Crystal; Case; Method; Remark; IR intensity per cell summed over both in-plane directions [km/mol]
hydroxylated (101) face of α-cristobalite SiO2 with 4.9 OH nm⁻² present as single silanols; "band of the Si-O stretch of OH bonded to Si (mixed with the bend of OH bonded to Si; motion of the slab's own bonds; 6 modes per cell) at the reacting site before the step O-H* + Mo(NMe2)4 → O-Mo(NMe2)3* + HNMe2, 1.6 nm² cell"; PBEsol; "not checked against measurements; rough, from few k-points"; 790
otherwise H-covered Si(110); band of the antisymmetric Ga-Cl stretch of Cl bonded to Ga (one mode per cell) at the reacting site after the step GaCl3(g) → GaCl2* + Cl* (at two bonded surface atoms (bare Si and bare Si)), 1.3 nm² cell; PBEsol; "not checked against measurements; the product may have lower forms; rough, from few k-points"; 110